Simulation summary

When an O atom (bonded to 1 In and 2 Ga at 1.78 to 2.15 Å) in non-crystalline In–Ga–Zn oxide with [In]:[Ga]:[Zn] = 2:1:2 (defect-free, quenched sample 4) is calculated with r2SCAN with semicore states (remark: such values missed their lab check; a learned potential made the glass), the ¹⁷O NMR quadrupolar coupling parameter C_Q is 4.42 MHz.
When the (111) surface plane of C (carbon) (space group Fd-3m) (18.5 Å slab, cut between atomic planes 1.54 Å apart, reconstructed in a cell of 2.52 × 4.36 Å, for the outermost C atom) is calculated with r²SCAN, the q_Bader is -0.05 e, the nearest-neighbour C-C distance is 1.438 angstrom and the local magnetic moment is 0.16 Bohr magnetons.
We ran PBEsol + a Boltzmann size-effect model on fluorite-type PtGa2 (space group Fm-3m) (averaged over orientations, single crystal with fully diffuse surfaces) (remark: not checked against measurements; its bulk resistivity comes from a calculation that missed its lab check) and found that its resistivity of a 5 nm wide square wire at 295 K is 26.5 micro-ohm cm, its resistivity of a 10 nm wide square wire at 295 K is 18.5 micro-ohm cm, its resistivity of a 20 nm wide square wire at 295 K is 14.6 micro-ohm cm and its resistivity of a 50 nm wide square wire at 295 K is 12.3 micro-ohm cm.
When wurtzite GaN containing 16.7 at.% boron relative to total cations (stress-free, one quasi-random Ga40B8N48 cell) is calculated with GGA-PBEsol (remark: not checked against measurements), the longitudinal acoustic velocity along c (open circuit) is 7.72 km s⁻¹.
We ran PBEsol ΔSCF on r2SCAN+rVV10 geometries on an O atom (bonded to 3 Ru of the surface) of reacted N2O (split into N2 (on Ru) and O (on Ru)) on bare Ru(0001) surface (coverage 0.99 per nm²) (remark: other products may be lower) and found that its O 1s BE (vs. E_F, one-point calibration to experiment) is 530.66 eV.
When interstitial H near the interface of Al2O3 on As-terminated In0.5Ga0.5As(001) (1.6 Å into the In0.5Ga0.5As from interface 2, the lower As-terminated (001) face of In0.5Ga0.5As against Al2O3, bonded to 1 As at charge +1, bonded to 1 As at charge -1) is calculated with HSE (remark: one site in one model; its depth differs with its charge), the integrated spin density in charge state -1 is 0.00 Bohr magnetons, the shortest interatomic distance from the H atom to a bonded neighbour, As, charge state -1 is 1.522 angstrom and the q_IAO(H), charge state -1 is 0.00 e.
When the gas-phase dissociative electron attachment e⁻ + ZnBrI → ZnBr + I⁻ is calculated with B2GP-PLYP-D3(BJ)//ωB97X-D3(BJ) (remark: not checked against measurements), the thermodynamic threshold (T = 0 K) is 0.28 eV.
We ran ωB97M(2) with measured sublimation enthalpies and rev-vdW-DF2's formation energy of the solid on the reaction 3 Rh(Me-amd)(CO)2(g) + 2 Si2H6(g) → Rh3Si4(s) + 3/2 CH3CHNCH3(g) + 3/2 CH3NCCH2(g) + 3 HCN(g) + 6 CO(g) + 9 H2(g) (Me-amd: N,N'-dimethylacetamidinate) (remark: the same calculation in ωB97M-V missed its lab check) and found that its ΔH(298 K) of reaction is 2.39 eV.
When the reaction O-MoCl4* + BH3 → O-MoHCl3* + BH2Cl (ligand swap with a co-reactant; following O-H* + MoCl5 → O-MoCl4* + HCl; the grafted Mo is bonded to one O of the surface) on α-cristobalite SiO2(101) with single silanols (one OH per surface Si) at 4.9 per nm² (1.63 nm² cell) is calculated with HSE06-D3(BJ)//r2SCAN+rVV10 with a ωB97M-V cluster correction (remark: not checked against measurements), the energy barrier measured from the adsorbed state is 0.45 eV, the relative energy of the transition state (zero = separated reactants) is -0.45 eV, the barrier for the back reaction of the adsorbed products is 0.52 eV and the overall reaction barrier, maximum energy rise from any state to a subsequent state, including product desorption is 0.72 eV.
We ran r2SCAN+rVV10 on the etch step (*Si)3SiCl + MeOH(g) → (*Si)3Si(OCH3) + HCl(g) (MeOH replacing Cl) on Si(111), with one Cl on each top Si atom (1.15 nm² cell) and found that its product Si-O bond length (new bond) is 1.63 angstrom.
When the etch step (*Ge)(*Si)Si(OH)2 + H2O(g) → (*Ge)Si(OH)3 + *SiH (H2O breaking the Si-Si back bond; once the site has reacted with 1 H2O) on hydrogen-passivated Si0.5Ge0.5(100)-2×1 surface with a single H bonded to every dimer atom (at the Si that starts bonded to O at 1.64, O at 1.65, Si at 2.36 and Ge at 2.41 Å, whose 2.36 Å bond breaks, 1.22 nm² cell) is calculated with HSE06-D3(BJ)//r2SCAN+rVV10 with a CCSD(T) cluster correction (remark: r2SCAN+rVV10 missed its lab check on barriers; one random arrangement of the alloy), the activation energy E_a with respect to the adsorbed reactant state is 1.41 eV, the transition state energy E_TS referenced to the free reactants is 0.99 eV and the reverse activation barrier is 1.93 eV.
We ran r2SCAN+rVV10 on butanethiol adsorbed on β-Si3N4(0001) surface with 6.0 Cl atoms and 6.0 NH groups per nm² (1.50 nm² cell) and found that its shortest distance from the molecule's H to the surface's Cl is 2.80 angstrom and its total Bader charge of the adsorbed molecule is 0.00 e.
When the reaction Al(CH3)3(g) → Al(CH3)2* + CH3* (dissociative adsorption; Al(CH3)2 goes to the C atom and CH3 to the Si atom) at two bonded surface atoms (bare Si and bare C) on otherwise H-passivated 4H-SiC(11-20) (1.07 nm² cell) is calculated with r2SCAN+rVV10 (remark: this method missed its lab check on barriers; no saddle was found; the barrier from the intact adsorbed state is unknown), the activation energy relative to the initial point of the path is 0.00 eV.
When the reaction Cl* + H* → HCl(g) (recombinative desorption) at neighbouring atoms of two dimers in one row (Si-Cl and Si-H) on Si(001)-(2×1):H with one As atom in the nearest like top-layer position not directly bonded to the reaction site, which is itself not part of the H coverage (no H on As, 2.36 nm² cell) is calculated with transition-state theory on RPBE//r2SCAN+rVV10 (remark: r2SCAN+rVV10 missed its lab check on barriers; the products lie above the transition state), the log10 of k in 1/s for the activated step at a temperature of 400 °C is -6.0, the log10 of k in 1/s for the activated step at a temperature of 600 °C is -1.4, the log10 of k in 1/s for the activated step at a temperature of 800 °C is 1.5 and the log10 of k in 1/s for the activated step at a temperature of 1000 °C is 3.5.
We ran LDA + Kubo-Greenwood on PBEsol geometries on random vacancies on the N sublattice of TiN (titanium mononitride) (space group Fm-3m) (12.0 per 100 lattice sites, or 24% of the N sites, atoms at rest, averaged over directions) (remark: not checked against measurements) and found that its residual electrical resistivity is 140 micro-ohm cm and its residual resistivity per unit defect concentration is 12 μΩ cm per % of sites.
We ran HSE06-D3(BJ) on r2SCAN+rVV10 geometries on an isolated B atom on a suspended pristine bilayer of hexagonal SiO2 (at its deepest site) and found that its total spin moment M_s is 1 Bohr magnetons and its computed band gap at Γ for a periodic sheet of 84 atoms is 2.41 eV.
When substitutional La on the W site in amorphous WN (mean over sites) is calculated with PBEsol on r2SCAN geometries (remark: not checked against measurements; a learned potential made the glass), the E_sub with μ_La and μ_W set to the bulk elements is -0.70 eV.
We ran HSE06 on r2SCAN geometries on an O atom (bonded to 2 In and 1 Ga at 1.88 to 2.10 Å) in amorphous In-Ga-O with In:Ga = 3:1 (defect-free, quenched sample 4) (remark: such values missed their lab check; a learned potential made the glass) and found that its ¹⁷O NMR quadrupolar coupling parameter C_Q is 6.45 MHz.
We ran r2SCAN+rVV10 on a (110)-oriented rock-salt MgO/CaO superlattice (3 and 1 cation planes in turn, stress-free) (remark: not checked against measurements) and found that its energy relative to 0.75 rock-salt MgO + 0.25 rock-salt CaO is 209.3 meV per formula unit.
We ran PBE0-D3(BJ)//ωB97X-D3(BJ) on gaseous FeBr(CO)4 (name: bromotetracarbonyliron) (remark: not checked against measurements; a ground state's spin is unsure) and found that its IE_ad is 8.20 eV.
We ran r2SCAN+rVV10 on rev-vdW-DF2 geometries on an ordered monolayer of the phosphonic acid C18H39O3P (R-PO(OH)2 → RPO3* + H2, R = octadecyl) on bare Cu(111) (remark: not checked against measurements; a small difference, which magnifies errors) and found that its grafting energy per additional molecule between grafting densities of 3.64 and 4.55 nm⁻² (negative = favourable) is -4.0 eV.
When one N2 molecule in amorphous SiOCN with 11% H (modelled as Si40O40N18C10H14) (at one cell's lowest site, centred 2.78 Å from the nearest atom of the undisturbed glass, closest contact N to H 2.70 Å) is calculated with r2SCAN+rVV10 (remark: not checked against measurements; the glass is a bond-switching model; for the intact gas, which may also react with the glass), the solution energy E_sol (gas-phase reference, negative = bound) is -0.28 eV and the ZPE correction to E_sol is 0.02 eV.
When single Fe atom on freestanding pristine monolayer InSe is calculated with RPBE on r2SCAN+rVV10 geometries (remark: the same calculation in r2SCAN+rVV10 missed its lab check; may not be converged), the transition-state energy relative to the isolated atom, for passage through the sheet is -1.00 eV.
When the isolated neutral Hf–Bi diatomic system (lowest electronic state found, spin-unrestricted) is calculated with scalar-relativistic r2SCAN, the net number of unpaired electrons at 1 Å is 1, the net number of unpaired electrons at 1.1 Å is 3, the net number of unpaired electrons at 1.2 Å is 3, the net number of unpaired electrons at 1.3 Å is 3, the net number of unpaired electrons at 1.4 Å is 3 and the net number of unpaired electrons at 2 Å is 1.